Calculated properties

Calculations on kesterite Cu<sub>2</sub>ZnGeTe<sub>4</sub> with HSE06 (remark: doubtful) yield a calculated widest band gap in the vicinity of the Fermi level of 0.552 eV.
With SCAN+rVV10, we obtain for Fr4AuBr3 in Cmmm a calculated widest band gap in the vicinity of the Fermi level of 3.576 eV and a calculated highest occupied to lowest unoccupied eigenvalue gap of 3.576 eV.
With r2SCAN, we obtain for Zn substituting for In in orthorhombic InAlB<sub>2</sub>P<sub>4</sub> in Pmm2 (1 in every 4 substituted) (remark: doubtful: the k-points may have missed a band edge, or a crossing of bands) a calculated widest band gap in the vicinity of the Fermi level of 0.539 eV.
With HSE06, we obtain for tetragonal Al<sub>3</sub>P<sub>2</sub>As in P-4m2 a calculated widest band gap in the vicinity of the Fermi level of 2.136 eV and a calculated highest occupied to lowest unoccupied eigenvalue gap of 2.136 eV.